{"compound": "Ti₃Ge", "space_group": "#86", "method": "DFT-r2SCAN", "maximum on-site magnetic moment [μB]": 0.67, "μ_0M_s [T]": 0.00, "absolute DOS spin polarization at EF [%]": 0.00, "energy by which FM order is favored over the best competing order [meV per magnetic atom]": -32}
{"compound": "Ta₂LuC₃", "space_group": "#71", "method": "DFT-r2SCAN", "formation energy per atom [eV atom⁻¹]": -0.73}
{"compound": "CdK₄As₂", "space_group": "#166", "method": "DFT-r2SCAN", "r2SCAN-calculated ε_inf": 4.74}
{"compound": "MgBe3O4", "space_group": "I-42m", "method": "DFT-r2SCAN", "mass per unit volume [g/cc]": 3.02, "ΔE vs. competing phases [meV per atom]": 134, "atomisation energy per atom [eV atom⁻¹]": 5.90}
{"compound": "Cu₅La₃", "space_group": "#63", "system": "elements: metals", "method": "DFT-r2SCAN", "remark": "another defect is cheaper", "lowest antisite pair formation energy [eV]": 2.30}
{"compound": "MoNbIrO₆", "space_group": "#102", "method": "r2SCAN+rVV10", "computed bandgap [eV]": 0.53}
{"compound": "Rb5Mo4AsO16", "space_group": "P-1", "method": "DFT-r2SCAN", "bulk modulus K [GPa]": 27}
{"compound": "B₁₆C₉N₁₃", "space_group": "#147", "method": "DFT-r2SCAN", "formation energy per atom [eV atom⁻¹]": -0.89}